Calculated properties

crystal & system & method & closest approach of the molecule's Cl to any surface Ru atom [Å] & h(Hf) of the precursor above the uppermost heavy atom of the unperturbed layer [Å] & net Bader charge on the adsorbed molecule [e] \\
\hline
clean ruthenium (0001) surface & dichlorobis(cyclopentadienyl)hafnium adsorbed on a full inhibitor layer of aniline (bound by aniline → C6H6N* + ½ H2; 1.9 per nm²), cell footprint 1.57 nm² & r2SCAN+rVV10 & 2.76 & 2.7 & -0.05 \\